Computed values

At the DFT (r2SCAN) level, a Sc5SiS5(100) slab (space group #12) (5.5 Å film) shows a work function of 3.9 eV.
According to hybrid DFT (HSE06), Br replacing Cl in a sheet of ScOCl (1 in 8) has a lattice constant a of 3.476 Å, a lattice constant b of 3.951 Å, a height between the outermost atoms of 5.681 Å, a mean distance from the doped site to its 2 nearest neighbours of 2.657 Å and a change in area per atom of 0.271 %.
At the DFT (r2SCAN) level, a Tl2MnCl2Br4(101) slab (space group #139) (17.1 Å film) shows a largest spin moment on one atom of 3.094 μB.
According to TASK, a two-dimensional structure of magnesium lead bromide (MgPbBr4) (space group #10) (2 layers) (remark: doubtful) has a mean electron mass of 1.17 m_e.
According to DFT (PBEsol), a neutral Ni vacancy (site 1 of 5) in Fe-Pt-Ni compound Fe3PtNi8 (space group #10) (24-atom cell) has a density of states within about 0.4 eV of the Fermi level of 0.860 states/eV per atom, a spin polarisation near the Fermi level of -53.14 %, a net spin moment of the cell of 27.8 μB and a largest spin moment on one atom of 2.989 μB.
According to HISS, Cu substituting for Ag in Ca3Pd2Ag (space group P4/mmm) (1 in 4) has a density of states within about 0.4 eV of the Fermi level of 0.319 states/eV per atom.
At the PET-OMAD-S+D3(BJ) (machine-learned potential) level, P replacing Se (next to 2 Hf and 1 Ti) in Hf3TiS5Se3 (space group #8) (1 in 9) shows a substitution energy of 1.8 eV.
According to HSE12, SbSeCl (space group #156) has a computed smallest direct gap of 1.654 eV.
At the DFT (PBEsol) level, the (110) surface of NbVFe2 (space group P4/mmm) (5.9 Å film) (remark: doubtful) shows a work function of 4.5 eV.
According to rev-vdW-DF2, zirconium tin sulfide (ZrSn3S8) (space group #10) has an energy of formation of -0.8 eV/atom.
At the r2SCAN+rVV10 level, Fe replacing Mo (next to 3 S and 3 Se) in WMo3S4Se4 (space group #44) (1 in 6) shows a lattice constant a of 3.241 Å, a lattice constant b of 25.66 Å, a lattice constant c of 5.607 Å, a mean distance from the doped site to its 6 nearest neighbours of 2.412 Å and a change in volume per atom of -0.272 %.
At the HSE12s level, the (110) surface of Ca-Y-Pt compound CaYPt2 (space group #38) (10.0 Å film) shows a density of states within about 0.2 eV of the Fermi level of 0.412 states/eV per atom.
At the DFT (r2SCAN) level, In8PoS7Se4 (space group P1) (far pair) shows an interaction energy of the pair (negative for attraction) of -0.050 eV.
At the HSE12s level, the Fe-Pt-Pd-Ni compound Fe3Pt4PdNi4 (space group #6) (remark: doubtful: the cells may be in different spin or electronic states, so their differences needn't come from the stated change) shows a density of states within about 0.4 eV of the Fermi level of 0.273 states/eV per atom, a spin polarisation near the Fermi level of -31.73 % and a largest spin moment on one atom of 3.815 μB.
At the hybrid DFT (HSE06) level, the (11-20) surface of sodium thallium chromium chloride (NaTl2CrCl6) (space group #164) (6.9 Å film) shows a surface energy of 0.1 J/m2.
According to DFT (r2SCAN), a neutral Ga antisite on the B site in a sheet of GaBNP (32-atom cell) has an ionization energy of 5.4 eV.